DFT results

Q: What does rev-vdW-DF2 give for the band of the Mo-Cl stretch of Cl bonded to Mo (mixed with the skeletal bend at Mo bonded to three Cl and two O; one mode per cell) at the reacting site after the step O-H* + O-MoCl4* → (O)2MoCl3* + HCl (earlier: MoCl5 binds at O-H and loses Cl as HCl) on a-SiO₂ (4.1 OH/nm²) (1.5 nm² surface cell) (remark: one small patch, and a learned potential made the glass; the product may have lower forms)?
A: The mean length of the bonds involved in the stretch is 2.298 Å.

Task: estimate the PBEsol (partly with r²SCAN force constants) + T-matrix and Boltzmann transport result for Mg incorporated on the Zn sublattice (Mg_{Zn}) in rhombohedral indium gallium zinc oxide (space group R3m, #160) (ordered model, charge q = 0, n_def = 1×10²⁰ cm⁻³) (remark: the same calculation in r2SCAN missed its lab check; the real, disordered material conducts heat much less well).
Answer: mean inverse phonon lifetime at 0.5 THz from defect-induced force-constant changes alone 0.00034 ns⁻¹, mean inverse phonon lifetime at 1 THz from defect-induced force-constant changes alone 0.0053 ns⁻¹, mean inverse phonon lifetime at 1.5 THz from defect-induced force-constant changes alone 0.034 ns⁻¹, mean inverse phonon lifetime at 2 THz from defect-induced force-constant changes alone 0.13 ns⁻¹, mean inverse phonon lifetime at 3 THz from defect-induced force-constant changes alone 4.2 ns⁻¹ and mean inverse phonon lifetime at 4 THz from defect-induced force-constant changes alone 7.0 ns⁻¹